First-principles data

With HSE06, we obtain for orthorhombic Ta11Nb [#65] a density of states within about 0.4 eV of the Fermi energy of 1.081 states/eV per atom.
With HSE06, we obtain for a neutral Pd_{In} center in triclinic Mg5Pd4In4 [#2] (26-atom cell) a density of states within about 0.4 eV of the Fermi energy of 0.266 states/eV per atom.